According to r2SCAN, V₅Mn₂Zn₃ [P6/mmm] has a mass density of 6.56 g/cm³, an energy above the lowest-energy combination of other phases of 207 meV/atom, a cohesive energy (E_coh) of 3.36 eV/atom and an electronic density of states at the Fermi level N(EF) of 0.61 per eV per atom.